We ran optB86b-vdW on RuAl2 in Fddd (remark: doubtful: it includes the strain energy of another functional's geometry) and found that its ΔHf is -0.68 eV per atom.

When MgAl2SeS3 in Cm is calculated with hybrid DFT (HSE06), the ΔHf is -1.25 eV per atom.

When RhAg8 in I4/mmm is calculated with DFT (PBEsol), the ΔHf is 0.09 eV per atom.

When NaLi2Rh3S6 in R-3 is calculated with r²SCAN+rVV10 (remark: doubtful: it includes the strain energy of another functional's geometry), the ΔHf is -1.00 eV per atom.

We ran r²SCAN+rVV10 on FeNi4Zn3 in P4/mmm and found that its ΔHf is -0.20 eV per atom.

When Na3LiWO5 in P-1 is calculated with GAM (remark: doubtful: it includes the strain energy of another functional's geometry), the ΔHf is -1.72 eV per atom.

When TiAu8 in I4/mmm is calculated with SevenNet-0 (machine-learned potential), the ΔHf is -0.17 eV per atom.

When Y4Co4InGa in P4/m is calculated with DFT (LDA) (remark: doubtful: it includes the strain energy of another functional's geometry), the ΔHf is -0.32 eV per atom.

We ran r²SCAN+rVV10 on Pt2FeNi2Si2 in C2/m (remark: doubtful: it includes the strain energy of another functional's geometry) and found that its ΔHf is -0.44 eV per atom.

In the lab, ZnSiO3 (phase not stated) shows a formation enthalpy of -294.6 kcal/mol, or -2.555 eV/atom (298 K). When ZnSiO3 in Ibam is calculated with PBEsol+D3 (remark: doubtful: it includes the strain energy of another functional's geometry), the ΔHf is -2.27 eV per atom.

When Cu2MoSe4 in I-42m is calculated with hybrid DFT (HSE06) (remark: doubtful: it includes the strain energy of another functional's geometry), the ΔHf is -0.40 eV per atom.

When Sc3Ru2Cu in P4/mmm is calculated with DFT (r2SCAN), the ΔHf is -0.55 eV per atom.

When Al2SbBi in I-42d is calculated with hybrid DFT (HSE06), the ΔHf is -0.16 eV per atom.

We ran DFT (r2SCAN) on SiTe2 in P4_12_12 and found that its ΔHf is -0.02 eV per atom.

We ran DFT (r2SCAN) on Ge2Sb2SeTe4 in Cm and found that its ΔHf is -0.06 eV per atom.

We ran DFT (PBEsol) on Mn2Ta2O7 in C2/m (remark: not the ground state) and found that its ΔHf is -2.26 eV per atom.

When La4CoTe2 in I4/mmm is calculated with PET-OMat-S (machine-learned potential), the ΔHf is -0.85 eV per atom.

When Y4HfRh5 in P4/mmm is calculated with DFT (r2SCAN), the ΔHf is -0.90 eV per atom.

We ran DFT (r2SCAN) on Mg7Pt2Au2 in Imm2 and found that its ΔHf is -0.64 eV per atom.

When Ti4Ru2Ir in P-1 is calculated with DFT (r2SCAN), the ΔHf is -0.79 eV per atom.

We ran r²SCAN+D4 on a 2D slab of 3R-InSe (1 layer) and found that its ΔHf is -0.63 eV per atom.

When Y3Pd2Sn3 in P-62m is calculated with optB88-vdW (remark: doubtful: it includes the strain energy of another functional's geometry), the ΔHf is -0.80 eV per atom.

When Ba3SrS2H4 in Cm is calculated with RPA@r²SCAN, the ΔHf is -1.35 eV per atom.

When Mg2HfZr3N6 in C2/m is calculated with vdW-DF3-opt2 (remark: doubtful: it includes the strain energy of another functional's geometry), the ΔHf is -1.74 eV per atom.